Calculated properties

Crystal  System  Functional  Remark  Result
H2S/Si(111):Cl, with each top-layer Si bonded to a single Cl  not dissociated, surface concentration 0.87E14 cm-2  RPBE-D3//r²SCAN+rVV10  not checked against measurements  adsorption energy, defined as E(adsorbate/surface) − E(surface) − E(free adsorbate) -0.15 eV
initially bare Cu(111), after adsorbing 1.5 O per nm²  0.66 nm² cell  RPBE//r²SCAN+rVV10  r2SCAN+rVV10 missed its lab check on level shifts  E_vac − EF 4.94 eV; work function change upon surface modification 0.28 eV
amorphous In-Ga-Zn oxide (In:Ga:Zn = 5:1:6)  O atom (bonded to 3 In and 1 Zn; 3.88 Å from the defect) at interstitial H (charge -1; as H on metal; nearest metals In at 1.9 Å, Zn at 1.9 Å, Zn at 2.4 Å, In at 2.5 Å and Ga at 3.2 Å)  LAK on r²SCAN geometries  such values missed their lab check; a learned potential made the glass; usually not the lowest form at this charge  ¹⁷O C_Q -1.69 MHz
vacancy-compensated Ca-doped Pca2₁ HfO2, Ca on 3.12% of cation sites and vacancies on 1.56% of O sites  (001) film with εxx = εyy = 0% in the film plane, one Hf31CaO63 SQS supercell, all polar units switched together via the tetragonal phase  r²SCAN+rVV10  -  mean anion shift relative to the cation sublattice 0.536 Å; average dynamical charge per anion along the switching path -1.95 e
CH2C(CH2)NH2_ads → CH2C(CH2)NH_ads + H_ads on silicon-terminated NiSi2(111)  -  RPBE//rev-vdW-DF2  -  activation energy (Ea) relative to the adsorbed reactant state 0.78 eV
a (111) superlattice of perovskite SrTiO3 and CaHfO3  3 and 1 cation planes in turn, stress-free, space group R3, pseudocubic axes a ≤ b ≤ c  PBEsol  the same calculation in r2SCAN+rVV10 missed its lab check; the cell is polar, so this may be a frozen ferroelectric's response; omits the quantum motion that keeps real SrTiO3 non-polar  soft-mode frequency ωs in the a direction 165 1/cm; frequency of the b-polarised soft phonon 165 1/cm; frequency of the soft mode polarized along c 166 1/cm; fractional soft-mode contribution to ε_ion along a 0.13; b-axis soft-mode contribution normalized to the b-axis ionic dielectric constant 0.38; fractional soft-mode contribution to ε_ion along c 0.30
amorphous Si3N4 with surface densities of 4.3 NH2 and 4.3 NH per nm²  reaction N-H* + HfCp(NMe2)3 → N-Hf(C5H5)(NMe2)2* + HNMe2 (HfCp(NMe2)3 = (cyclopentadienyl)tris(dimethylamido)hafnium) at a full inhibitor layer of trichloro(propyl)silane (bound by Si(nPr)Cl3 + H* → SiC3H7Cl2* + HCl; 2.6 per nm²), less one molecule per cell,, 10 Pa gas pressure, 1.16 nm² cell  transition-state theory on HSE06-D3(BJ)//r²SCAN+rVV10  not checked against measurements; its edge-sharing tetrahedra may be unusually reactive; one patch of a glass that a learned potential made; the slab has a lower form; with estimated vibrations  Arrhenius activation energy for reaction from the adsorbed state (250 °C) 1.78 eV; base-10 logarithm of the unimolecular rate constant from the adsorbed state in s⁻¹ at 250 °C -8.8; log10 of the reverse rate constant in s⁻¹ at 250 °C 10.4; log10 of the reactive uptake coefficient at 250 °C -21.4
gaseous GaMe2(vinyl)  name: dimethyl(vinyl)gallium  ωB97M-V without VV10//ωB97X-D3(BJ)  -  magnitude of the dipole moment 0.02 D
gas-phase ion-pair formation e⁻ + HfCp(OMe)2 → HfCp(OMe)⁺ + OCH3⁻ + e⁻  -  ωB97M-V//ωB97X-D3(BJ)  not checked against measurements  thermodynamic threshold energy at 0 K 9.41 eV
amorphous HfO2 surface with 6.7 F atoms per nm²  reaction SiMe3(NMe2) → SiMe3* + NMe2* (SiMe3(NMe2) = (dimethylamino)trimethylsilane), 10 Pa gas pressure, 1.19 nm² cell  transition-state theory on rev-vdW-DF2//r²SCAN+rVV10  this method missed its lab check on sticking probabilities; a lower path may exist; one patch of a glass that a learned potential made; the slab has a lower form; with estimated vibrations  Arrhenius activation energy for reaction from the adsorbed state (250 °C) 1.45 eV; base-10 logarithm of the unimolecular rate constant from the adsorbed state in s⁻¹ at 250 °C -1.5; log10 of the reverse rate constant in s⁻¹ at 250 °C 1.6; log10 of the site-normalized forward reaction rate in s⁻¹ at 250 °C, treating the reaction as irreversible -5.6
clean platinum (111) surface  reaction Ru(tmm)(CO)3 → Ru(tmm)(CO)2* + CO* (Ru(tmm)(CO)3 = tricarbonyl(trimethylenemethane)ruthenium) at a full inhibitor layer of ethanol (bound by EtOH → C2H5O* + ½ H2; 4.2 per nm²), supercell area of 1.67 nm²  rev-vdW-DF2//r²SCAN+rVV10  not checked against measurements; the reference layer relaxed to a lower form  ΔE, separated reactants → adsorbed products 0.14 eV
In-Zn-O in the amorphous phase (In:Zn at. ratio 5:1)  In atom (bonded to 5 O; to 4 O without the defect; 2.43 Å from the defect) at interstitial H (charge -1; as a hydroxyl; nearest metals In at 2.4 Å, In at 2.6 Å, In at 2.6 Å, In at 2.9 Å and In at 3.0 Å)  r2SCAN  such values missed their lab check, which had only other elements; a learned potential made the glass; it may ionize in a larger cell; metals trap two of the electrons, and in HSE06 such forms are almost never as stable as charge +1; includes a lasting rearrangement of the glass  quadrupole coupling constant C_Q of ¹¹⁵In -242 MHz; asymmetry parameter η of the electric field gradient tensor 0.87